{"compound": "β-Si3N4 (0001) surface without adsorbates", "system": "F atom (bonded to Si of the surface; one of 3 alike) of reacted NF3 (split into N (on N) and 3 × F (on Si)), surface concentration Γ = 0.67 nm⁻²", "method": "PBEsol ΔSCF on r²SCAN+rVV10 geometries", "remark": "its lab check passed, but had no case like this; the surface is metastable, as it has a lower form; other products may be lower", "F 1s binding energy (referenced to the vacuum level of the adsorbate-free surface, calibrated to one measured line) [eV]": 691.50}
{"compound": "clean NiSi(010) surface (indexed in Pnma with b as the shortest axis)", "system": "F atom (bonded to Si of the surface; one of 2 alike) of reacted SF4 (split into F2S (on Ni) and 2 × F (on Si)), surface concentration Γ = 0.89 nm⁻²", "method": "r²SCAN ΔSCF on r²SCAN+rVV10 geometries", "remark": "its lab check passed, but had no case like this; the thin slab distorts; the surface is metastable, as it has a lower form; other products may be lower", "F 1s binding energy (referenced to the Fermi level, calibrated to one measured line) [eV]": 685.00}
{"compound": "amorphous SiO2 capped with amorphous Al2O3", "system": "added F atom (bonded to 2 Al at 1.90 to 1.91 Å with an angle of 169°; 2.9 Å into the amorphous Al2O3 from the interface) at an O vacancy with added 2 F (charge 0; 1.8 Å into the amorphous Al2O3 from the interface) in a stack", "method": "HSE06 ΔSCF", "remark": "atoms' shifts narrowly missed their lab check; one small model of the interface; includes a wider rearrangement of the stack", "F 1s BE vs. amorphous Al2O3 VBM (calibrated to one measured line) [eV]": 683.72}
{"compound": "bare, unpassivated (001) surface of the C54 polymorph of TiSi2", "system": "F atom (bonded to Si and Ti of the surface) of reacted SF4 (split into S (on Si and Ti), 3 × F (on Ti) and F (on Si and Ti)), surface concentration Γ = 0.64 nm⁻²", "method": "PBEsol ΔSCF on r²SCAN+rVV10 geometries", "remark": "its lab check passed, but had no case like this; the thin slab distorts; the surface is metastable, as it has a lower form; other products may be lower", "F 1s binding energy (referenced to the Fermi level, calibrated to one measured line) [eV]": 685.17}
{"compound": "hydroxylated monoclinic HfO2(-111), with 2.3 terminal OH and 2.3 bridging OH per nm²", "system": "F atom (bonded to S; 2.6 Å above the adsorbate-free surface's top heavy atom) of intact adsorbed SF4, coverage 0.76 per nm²", "method": "r²SCAN ΔSCF on r²SCAN+rVV10 geometries", "remark": "its lab check passed, but had no case like this; partly dissociated, with a bond stretched by over 18%; at best metastable, as a reacted form is lower", "F 1s binding energy (referenced to the vacuum level of the adsorbate-free surface, calibrated to one measured line) [eV]": 692.43}
{"compound": "amorphous HfO2 on monolayer WSe2", "system": "added F atom (bonded to 2 Hf at 2.08 to 2.13 Å with an angle of 105°; 1.4 Å into the amorphous HfO2 from the interface) at an O dangling bond (backed by two Hf) with F in place of the O (charge 0; 1.4 Å into the amorphous HfO2 from the interface) in a stack", "method": "r²SCAN ΔSCF on HSE06+D3(BJ) geometries", "remark": "atoms' shifts narrowly missed their lab check; one small model of the interface", "F 1s BE with respect to the VBM of monolayer WSe2 (calibrated to one measured peak) [eV]": 684.93}
{"compound": "clean GaAs(110)", "system": "F atom (bonded to C; F-C 1.40 Å; one of 2 alike) of intact adsorbed hexafluorobutadiene, surface concentration Γ = 0.74 nm⁻²", "method": "PBEsol ΔSCF on r²SCAN+rVV10 geometries", "remark": "its lab check passed, but had no case like this", "F 1s binding energy (referenced to the vacuum level of the adsorbate-free surface, calibrated to one measured line) [eV]": 690.85}
{"compound": "fluorinated β-Ga2O3(010) surface carrying 2.9 terminal plus 8.7 bridging F per nm²", "system": "surface F atom (bonded to Ga, and to Hf of the adsorbate; 0.3 Å below the adsorbate-free surface's top heavy atom; one of 3 alike) beside reacted HfCl4 (split into Cl3Hf (on F and Ga) and Cl (on Ga)), surface concentration Γ = 0.73 nm⁻²", "method": "r²SCAN ΔSCF on r²SCAN+rVV10 geometries", "remark": "its lab check passed, but had no case like this; the surface is metastable, as it has a lower form; other products may be lower", "F 1s binding energy (referenced to the vacuum level of the adsorbate-free surface, calibrated to one measured line) [eV]": 692.42}
{"compound": "pristine tantalum (110) substrate", "system": "F atom (bonded to 3 Ta of the surface; one of 5 alike) of reacted SF6 (split into FS (on Ta) and 5 × F (on Ta)), surface concentration Γ = 0.81 nm⁻²", "method": "PBEsol ΔSCF on r²SCAN+rVV10 geometries", "remark": "its lab check passed, but had no case like this; other products may be lower", "F 1s binding energy (referenced to the Fermi level, calibrated to one measured line) [eV]": 685.56}
{"compound": "Si(100)(2×1) with 0.5 ML OH and 0.5 ML H paired on each dimer, with OH confined to one side of the row", "system": "F atom (in a molecule with no bond to the surface; bonded to Cl; accepting an H bond from O; one of 2 alike) of intact adsorbed ClF3, surface concentration Γ = 0.85 nm⁻²", "method": "r²SCAN ΔSCF on r²SCAN+rVV10 geometries", "remark": "the surface is metastable, as it has a lower form; at best metastable, as a reacted form is lower; less sure, as electrons probably drifted into a level that the hole pulls down", "F 1s binding energy (referenced to the vacuum level of the adsorbate-free surface, calibrated to one measured line) [eV]": 688.67}
{"compound": "(001)Si/Si4O5N2 structure", "system": "added F atom (bonded to 2 Si at 1.67 to 2.03 Å with an angle of 146°; 0.3 Å into the amorphous Si4O5N2 from the interface) at an O vacancy with added F (charge +1; 0.3 Å into the amorphous Si4O5N2 from the interface) in a stack", "method": "HSE06 ΔSCF", "remark": "atoms' shifts narrowly missed their lab check; one small model of the interface", "Si-VBM-referenced F 1s binding energy E_b with single-line calibration to experiment [eV]": 687.43}
{"compound": "hydroxyl-terminated wurtzite ZnO(0001) with bridging OH at a surface density of 5.6 nm⁻²", "system": "F atom (bonded to B, and to Zn of the surface; one of 2 alike) of intact adsorbed BF3, surface concentration Γ = 0.92 nm⁻²", "method": "r²SCAN ΔSCF on r²SCAN+rVV10 geometries", "remark": "its lab check passed, but had no case like this; the slab has an unscreened polarization field; the slab's own field lowers the top's lines by roughly 0.2 eV against the substrate's; a bond of the surface opens", "F 1s binding energy (referenced to the vacuum level of the adsorbate-free surface, calibrated to one measured line) [eV]": 689.34}
{"compound": "F-terminated amorphous Al2O3 (7.2 F nm⁻²)", "system": "F atom (bonded to C; F-C 1.35 Å) of intact adsorbed hexafluorobutadiene, surface concentration Γ = 0.90 nm⁻²", "method": "PBEsol ΔSCF on r²SCAN+rVV10 geometries", "remark": "its lab check passed, but had no case like this; one small patch, and a learned potential made the glass; the surface is metastable, as it has a lower form", "F 1s binding energy (referenced to the vacuum level of the adsorbate-free surface, calibrated to one measured line) [eV]": 693.81}
{"compound": "clean Cu2O(111)", "system": "F atom (bonded to Cu of the surface) of reacted HF (split into F (on Cu) and H (on O)), surface concentration Γ = 0.81 nm⁻²", "method": "r²SCAN ΔSCF on r²SCAN+rVV10 geometries", "remark": "its lab check passed, but had no case like this; another termination may be more stable; the surface is metastable, as it has a lower form; includes a rearrangement of the slab; other products may be lower", "F 1s binding energy (referenced to the vacuum level of the adsorbate-free surface, calibrated to one measured line) [eV]": 688.00}
{"compound": "bare MgO(100)", "system": "F atom (bonded to C; F-C 1.37 Å) of intact adsorbed hexafluorobutadiene, coverage 0.71 per nm²", "method": "PBEsol ΔSCF on r²SCAN+rVV10 geometries", "remark": "its lab check passed, but had no case like this; at best metastable, as a reacted form is lower", "F 1s binding energy (referenced to the vacuum level of the adsorbate-free surface, calibrated to one measured line) [eV]": 690.92}
{"compound": "bare Al(111)", "system": "F atom (bonded to W; F-W 1.87 Å) of intact adsorbed WF6, coverage 0.91 per nm²", "method": "r²SCAN ΔSCF on r²SCAN+rVV10 geometries", "remark": "its lab check passed, but had no case like this; partly dissociated, with a bond stretched by over 18%; at best metastable, as a reacted form is lower", "F 1s binding energy (referenced to the Fermi level, calibrated to one measured line) [eV]": 683.94}
{"compound": "Al2O3 on (110)-oriented In0.5Ga0.5As", "system": "added F atom (bonded to 1 Al at 1.74 Å; 2.1 Å into the amorphous Al2O3 from the interface) at an As dangling bond (backed by two Ga and one In) with added F (charge 0; 0.3 Å into the amorphous Al2O3 from the interface) in a stack", "method": "HSE06 ΔSCF", "remark": "atoms' shifts narrowly missed their lab check; one small model of the interface; the alloy is an ordered stand-in; the passivant doesn't stay bonded at the defect; the defect has rebonded away from its first site", "F 1s line position on the binding-energy scale (In0.5Ga0.5As VBM at zero, calibrated to one measured line) [eV]": 684.76}
{"compound": "TiN(001)/m-HfO2(010)/TiN(001) (+7.5 O/nm²)", "system": "added F atom (bonded to 3 Ti at 2.04 to 2.47 Å and 1 Hf at 2.69 Å; 0.6 Å outside the electrode's outer plane) at interstitial F (0.6 Å outside the electrode's outer plane) in a stack", "method": "LAK ΔSCF on r²SCAN geometries", "remark": "atoms' shifts narrowly missed their lab check; one small model of the interface; includes a wider rearrangement of the stack; atoms move off their sites; the oxide's binding energies are probably too high", "F 1s BE (vs. E_F, calibrated to one measured line) [eV]": 685.28}
{"compound": "pristine iridium (111) substrate", "system": "F atom (bonded to Ir of the surface) of the adsorbed product of the step WF6 → WF5* + F*, surface concentration Γ = 0.98 nm⁻²", "method": "PBEsol ΔSCF on r²SCAN+rVV10 geometries", "remark": "its lab check passed, but had no case like this; the product may have lower forms", "F 1s binding energy (referenced to the Fermi level, calibrated to one measured line) [eV]": 681.94}
{"compound": "F/AlN(0001) at θ = 0.75 F per surface Al", "system": "surface F atom (bonded to Al; 0.1 Å below the adsorbate-free surface's top heavy atom; one of 2 alike) beside intact adsorbed CO, surface concentration Γ = 1.00 nm⁻²", "method": "HSE06 ΔSCF on r²SCAN+rVV10 geometries", "remark": "its lab check passed, but had no case like this; the slab has an unscreened polarization field; the slab's own field lowers the top's lines by roughly 0.55 eV against the substrate's; a bond of the surface opens", "F 1s binding energy (referenced to the vacuum level of the adsorbate-free surface, calibrated to one measured line) [eV]": 690.47}
{"compound": "bare TiN(100)", "system": "F atom (bonded to Si, and to Ti of the surface; one of 2 alike) of intact adsorbed SiF2, coverage 0.86 per nm²", "method": "RPBE ΔSCF on r²SCAN+rVV10 geometries", "remark": "its lab check passed, but had no case like this", "F 1s binding energy (referenced to the Fermi level, calibrated to one measured line) [eV]": 686.01}
{"compound": "Si0.5Ge0.5(100), with OH on each dimer's Si and H on its Ge, on alternate sides of the row", "system": "F atom (bonded to Si of the surface; F-surface Si 1.63 Å) of reacted SF6 (split into F4S (with no bond to the surface) and 2 × F (on Si)), coverage 0.82 per nm²", "method": "PBEsol ΔSCF on r²SCAN+rVV10 geometries", "remark": "its lab check passed, but had no case like this; one random arrangement of the alloy; other products may be lower", "F 1s binding energy (referenced to the vacuum level of the adsorbate-free surface, calibrated to one measured line) [eV]": 690.13}
{"compound": "bare GaN(10-10)", "system": "F atom (in C5HF6O2; bonded to C, and to Ga of the surface) of reacted hexafluoroacetylacetone (enol) (split into C5HF6O2 (on Ga and N) and H (on N)), coverage 1.01 per nm²", "method": "HSE06 ΔSCF on r²SCAN+rVV10 geometries", "remark": "its lab check passed, but had no case like this; other products may be lower", "F 1s binding energy (referenced to the vacuum level of the adsorbate-free surface, calibrated to one measured line) [eV]": 692.56}
{"compound": "HfO2/SiO2/strained-Si0.5Ge0.5(001) stack (Si in-plane lattice parameter)", "system": "added F atom (bonded to 1 Si at 1.60 Å; 0.4 Å into the amorphous SiO2 from the Si0.5Ge0.5/SiO2 interface at the channel's upper face) at a Si dangling bond (backed by one Ge, one O and one Si) with added F (charge 0; 0.2 Å into the Si0.5Ge0.5 from the Si0.5Ge0.5/SiO2 interface at the channel's upper face) in a stack", "method": "HSE06 ΔSCF", "remark": "atoms' shifts narrowly missed their lab check; one small model of the interface; the alloy is an ordered stand-in", "F 1s line position on the binding-energy scale (Si0.5Ge0.5 VBM at zero, calibrated to one measured line) [eV]": 685.64}
{"compound": "bare Ge(100), with buckled dimers (p(2×2))", "system": "F atom (bonded to C; F-C 1.34 Å; one of 2 alike) of intact adsorbed hexafluorobutadiene, coverage 0.78 per nm²", "method": "HSE06 ΔSCF on r²SCAN+rVV10 geometries", "remark": "its lab check passed, but had no case like this", "F 1s binding energy (referenced to the vacuum level of the adsorbate-free surface, calibrated to one measured line) [eV]": 691.95}
{"compound": "clean In0.5Ga0.5As(110)", "system": "F atom (bonded to Ga and In of the surface) of reacted ClF3 (split into Cl (on As and In), F (on Ga), F (on In) and F (on Ga and In)), surface concentration Γ = 0.69 nm⁻²", "method": "r²SCAN ΔSCF on r²SCAN+rVV10 geometries", "remark": "its lab check passed, but had no case like this; the alloy is an ordered stand-in; other products may be lower", "F 1s binding energy (referenced to the vacuum level of the adsorbate-free surface, calibrated to one measured line) [eV]": 688.98}
{"compound": "orthorhombic Hf0.5Zr0.5O2 sandwiched between two TiN(111) electrodes", "system": "added F atom (bonded to 1 Zr at 2.15 Å and 3 Ti at 2.18 to 2.22 Å; 1.1 Å outside the electrode's outer plane that the polarization points towards) at F on O's site (1.1 Å outside the electrode's outer plane that the polarization points towards) in a stack", "method": "PBEsol ΔSCF on r²SCAN geometries", "remark": "atoms' shifts narrowly missed their lab check; one small model of the interface; includes a wider rearrangement of the stack; atoms move off their sites; the stack's own moments are left out; the oxide's binding energies are probably too high", "F 1s BE (vs. E_F, calibrated to one measured line) [eV]": 686.80}
{"compound": "bare Cu(111)", "system": "F atom (bonded to P; one of 3 alike) of intact adsorbed PF3, coverage 1.14 per nm²", "method": "r²SCAN ΔSCF on r²SCAN+rVV10 geometries", "remark": "its lab check passed, but had no case like this", "F 1s binding energy (referenced to the Fermi level, calibrated to one measured line) [eV]": 687.16}
{"compound": "bare cubic TaN(100), distorted", "system": "F atom (bonded to Ta of the surface) of reacted CH3F (split into CH3 (on Ta) and F (on Ta)), coverage 0.65 per nm²", "method": "RPBE ΔSCF on r²SCAN+rVV10 geometries", "remark": "its lab check passed, but had no case like this; the thin slab distorts; the surface is metastable, as it has a lower form; the slab is probably too thin, so it may be 0.4 eV off; other products may be lower", "F 1s binding energy (referenced to the Fermi level, calibrated to one measured line) [eV]": 684.27}